Simulation summary

LaZnAsN (11-20) surface [P63mc], 10.0 Å film; HSE06; E_vac − E_F 4.32 eV
β′-TiCu4 (100) surface, 5.8 Å film; r²SCAN; E_surf 2.26 J m-2
FeAlF6 [P-31c]; PBEsol; largest on-site spin moment 4.070 μ_B
CdZnO2 [P-4m2], aluminum on the zinc site, 1 in 8; r²SCAN; cell parameter a 3.364 Å; lattice constant c 9.824 Å; average of the 4 shortest interatomic distances from the doping site 1.799 Å; relative change in mean atomic volume -0.704 %
Rb4PtAsP [C2/m]; PBEsol; computed E_gap 0.00 eV
PuTe (110) surface [Fm-3m], 4.3 Å film; r²SCAN; net magnetization 3.00 μ_B/atom
VPd3 [P63/mmc]; PBEsol; net magnetization 0.26 μ_B/atom
FrGaP [Immm], neutral Fr vacancy, 30-atom cell; BEEF-vdW; density of electronic states g(E) within roughly 0.4 eV on either side of the Fermi level 0.227 states/eV per atom
Cr2RhN [R3m]; PBEsol+DMFT; largest persistent d-electron local moment in the paramagnet 0.980 μ_B; maximum equal-time d-shell moment 2.268 μ_B; mass enhancement m*/m 1.821
InGa6Sb7 [P1], neutral vacancy on the antimony sublattice (site 3 of 7), 28-atom cell; vdW-DF3-opt1; computed E_gap (HOMO-LUMO) 0.000 eV
Sc5HfN6 [C2/m], (010) surface, 4.7 Å film; HSE06 (remark: doubtful: it includes the strain energy of another functional's geometry); E_surf 3.16 J m-2
α-PbO2-type SnO2 [Pbcn], (110) surface, 3.7 Å film; r2SCAN+D3(BJ)-ATM; valence band maximum below the vacuum level 8.01 eV; vs experiment: SnO2 (P42/mnm): ionisation energy = 7.9 eV (valence band maximum relative to vacuum)
Au2SnBi [P-6m2]; r²SCAN; cell parameter a 4.491 Å; lattice constant c 5.616 Å
YZnSbO (100) surface [P4/nmm], 8.1 Å film; HSE06; valence band maximum below the vacuum level 3.32 eV
Hg2NbF6 [P-31m], (10-10) surface, 8.7 Å film; PBEsol; E_surf 0.20 J m-2
NiRe2O8 [P-3m1]; rVV10; largest on-site spin moment 1.622 μ_B
LiRuO3 [P21/m]; r²SCAN; cell parameter a 5.414 Å; b 3.009 Å; lattice constant c 7.111 Å; theoretical density 4.503 g/cm³; mean NN distance 1.878 Å; ∠(a, c) of the conventional cell 96.58 deg
Al8PAs5Sb2 [Cm], neutral vacancy on the antimony sublattice (site 1 of 2), 48-atom cell; PBEsol; net spin magnetic moment per cell 0.995 μ_B; largest on-site spin moment 0.074 μ_B
Sc2NO (110) surface [C2/c], 9.5 Å film; LDA; E_vac − E_F 2.71 eV
As2Te3 [P-1], silicon on the arsenic site, 1 in 18; LDA; energy of substitution 0.33 eV
Ti2Co, (001)-oriented slab, about 10 Å thick ({100} on the underlying cubic axes), with Zr for the outermost Ti; PBEsol+SOC; density of electronic states g(E) within roughly 0.2 eV on either side of the Fermi level 1.125 states/eV per atom; largest on-site spin moment 0.821 μ_B; highest atom-resolved orbital moment m_L in absolute value 0.038 μ_B
Tl2HfSe3 (010) surface [P21/m], 5.9 Å film; HSE06; computed E_gap 2.25 eV
Y2Ni4CuP3 [P-4m2], neutral vacancy on the phosphorus sublattice (4-fold site), 40-atom cell, from the pure elements; PBEsol; defect formation energy 3.87 eV
La3BiO [R-3m], germanium on the bismuth site, 1 in 7; PBEsol; energy of substitution 0.42 eV